First-principles data

crystal	space group	case	functional	volume [Å³ per atom]
tetragonal CaGa2SiN4	I-42m, No. 121	under 12 GPa	SevenNet-l3i5 (machine-learned potential)	11.1